Compound & Space group & Theory & Calculated band-gap energy [eV] \\
\hline
Mg3Hf2ZrO9 & Cmmm & HSE06 & 2.40 \\